Compound  Case  Method  Remark  Stable charge with the Fermi level at the VBM of β-Ga2O3 [e]  Stable charge with the Fermi level at the CBM of β-Ga2O3 [e]
O monovacancy close to the am-Al2O3/beta-Ga2O3(-201) heterointerface  1.1 Å from interface 1 in a-Al2O3, coordinated by 3 Al  TASK  one site in one model; shallow levels aren't counted; a lower structure may be missing  2  0.00